DFT results

- Cd4S2SeTe (space group P3m1, trigonal), P3m1 order with 30% unlike pairs: Stillinger-Weber (force field) energy relative to the P3m1 ordering with 40% unlike pairs -0.140 meV atom⁻¹